Simulation summary

Formula  System  Method  Remark  Zero-point correction to the activation energy of diffusion [eV]
additional O atom in a-Ni60Nb40  average over simulation cells  DFT-r2SCAN  not checked against measurements; an unconverged hop may be higher; a most stable site has a host atom moved to another place, and a lower one may have been missed; a learned potential made the glass  -0.01